Simulation summary

When Li5CuCl6 (C2/m) is calculated with PET-MAD-S 1.6 (machine-learned potential), the lowest optical phonon at the zone centre (negative if imaginary) is -51.88 cm⁻¹.